Simulation summary

With r2SCAN with HSE06 band edges, we obtain for a silicon-on-vanadium substitution in Ca₂BiVO₆ in #36 (remark: further charges may be stable) a transition level above valence band (0/-1) of 0.76 eV and a transition level below conduction band (0/-1) of 3.44 eV.

With r2SCAN+SOC, we obtain for BaCoGa in #129 a magnetic anisotropy constant of -0.18 MJ/m³, a magnetic anisotropy energy of -0.097 meV per magnetic atom and a spin magnetisation of 0.05 T.

With r²SCAN, we obtain for Cs₂Mn₃Te₄ in #72 a Neel temperature of 175 K, a mean field temperature of 676 K, a magnon bandwidth of 81 meV, a fastest magnon speed of 12 km/s and a slowest magnon speed of 1.8 km/s.

With r2SCAN+rVV10, we obtain for a vertical SiH/PdSe₂ heterostructure of monolayers a binding energy of 9.99 meV/Å², a spacing of 2.357 Å and an interface dipole of -0.08 eV.